DFT results

r²SCAN predicts that Mg2BC (R3m) (spin-orbit: if heavy) has a resistivity at 300 K of a square wire 8 nm wide in r2SCAN, with any correction for spin-orbit coupling of 16.9 μΩ cm.

r²SCAN predicts that Mg3GaN (Pm-3m) (spin-orbit: if heavy) has a resistivity at 300 K of a square wire 8 nm wide in r2SCAN, with any correction for spin-orbit coupling of 29.2 μΩ cm.

r²SCAN predicts that RhSi2 (Fm-3m) (spin-orbit: if heavy) has a resistivity at 300 K of a square wire 8 nm wide in r2SCAN, with any correction for spin-orbit coupling of 31.1 μΩ cm.

r²SCAN gives Zr3N2 (R-3c) a resistivity at 300 K of a square wire 8 nm wide in r2SCAN, with any correction for spin-orbit coupling of 42.0 μΩ cm, a Drude lifetime of the electrons at 300 K in r2SCAN, with any correction for spin-orbit coupling of 11.6 fs, a phonon-limited resistivity at 77 K by Ziman's formula in r2SCAN, with any correction for spin-orbit coupling of 4.46 μΩ cm, a plasma energy in r2SCAN, with any correction for spin-orbit coupling of 3.08 eV, a rise of the phonon-limited resistivity with temperature at 300 K in r2SCAN, with any correction for spin-orbit coupling of 0.415 % per K and a ratio of the highest to the lowest resistivity by direction of 1.87.

r²SCAN gives Ca3YMg2C6P4 (P3m1) (spin-orbit: if heavy) a resistivity at 300 K of a square wire 8 nm wide in r2SCAN, with any correction for spin-orbit coupling of 28.1 μΩ cm and a product of density and phonon-limited resistivity at 300 K of 42.9 μΩ cm g/cm³.

r²SCAN predicts that Sc4As3Se (Cmmm) has a resistivity at 300 K of a square wire 8 nm wide in r2SCAN, with any correction for spin-orbit coupling of 32.2 μΩ cm, a Drude lifetime of the electrons at 300 K in r2SCAN, with any correction for spin-orbit coupling of 20.3 fs, a phonon-limited resistivity at 77 K by Ziman's formula in r2SCAN, with any correction for spin-orbit coupling of 1.69 μΩ cm, a plasma energy in r2SCAN, with any correction for spin-orbit coupling of 3.83 eV, a rise of the phonon-limited resistivity with temperature at 300 K in r2SCAN, with any correction for spin-orbit coupling of 0.386 % per K and a ratio of the highest to the lowest resistivity by direction of 1.03.

r²SCAN gives Ca2Cu (Pnma) a resistivity at 300 K of a square wire 8 nm wide in r2SCAN, with any correction for spin-orbit coupling of 31.3 μΩ cm, a Drude lifetime of the electrons at 300 K in r2SCAN, with any correction for spin-orbit coupling of 24.2 fs, a phonon-limited resistivity at 77 K by Ziman's formula in r2SCAN, with any correction for spin-orbit coupling of 3.22 μΩ cm, a plasma energy in r2SCAN, with any correction for spin-orbit coupling of 3.48 eV, a rise of the phonon-limited resistivity with temperature at 300 K in r2SCAN, with any correction for spin-orbit coupling of 0.349 % per K and a ratio of the highest to the lowest resistivity by direction in r2SCAN, with any correction for spin-orbit coupling of 1.22.

r²SCAN gives Nb2AlSiAs2 (P-4m2) (spin-orbit: if heavy) a resistivity at 300 K of a square wire 8 nm wide in r2SCAN, with any correction for spin-orbit coupling of 43.4 μΩ cm.

r²SCAN gives MoSi2-type Zr2Pd (I4/mmm) (spin-orbit: if heavy) a resistivity at 300 K of a square wire 8 nm wide in r2SCAN, with any correction for spin-orbit coupling of 35.9 μΩ cm.

r²SCAN gives NiAlSi (P4/nmm) (spin-orbit: if heavy) a resistivity at 300 K of a square wire 8 nm wide in r2SCAN, with any correction for spin-orbit coupling of 18.9 μΩ cm.

r²SCAN predicts that Sc3CoC4 (Immm) (spin-orbit: if heavy) has a resistivity at 300 K of a square wire 8 nm wide in r2SCAN, with any correction for spin-orbit coupling of 32.6 μΩ cm.

r²SCAN gives hexagonal TiB2 a resistivity at 300 K of a square wire 8 nm wide in r2SCAN, with any correction for spin-orbit coupling of 30.1 μΩ cm, a Drude lifetime of the electrons at 300 K in r2SCAN, with any correction for spin-orbit coupling of 51.6 fs, a phonon-limited resistivity at 77 K by Ziman's formula in r2SCAN, with any correction for spin-orbit coupling of 0.18 μΩ cm, a plasma energy in r2SCAN, with any correction for spin-orbit coupling of 3.76 eV, a rise of the phonon-limited resistivity with temperature at 300 K in r2SCAN, with any correction for spin-orbit coupling of 0.551 % per K and a ratio of the highest to the lowest resistivity by direction of 1.28.

r²SCAN gives LiTi3N4 (C2/m) (spin-orbit: if heavy) a resistivity at 300 K of a square wire 8 nm wide in r2SCAN, with any correction for spin-orbit coupling of 45.9 μΩ cm.

r²SCAN gives La2YC2 (P-3m1) (spin-orbit: if heavy) a resistivity at 300 K of a square wire 8 nm wide in r2SCAN, with any correction for spin-orbit coupling of 75.6 μΩ cm.

r²SCAN predicts that LiC6 (P6/mmm) (spin-orbit: if heavy) has a resistivity at 300 K of a square wire 8 nm wide in r2SCAN, with any correction for spin-orbit coupling of 11.0 μΩ cm.

r²SCAN gives ScAlB4 (Cmmm) (spin-orbit: if heavy) a resistivity at 300 K of a square wire 8 nm wide in r2SCAN, with any correction for spin-orbit coupling of 16.7 μΩ cm.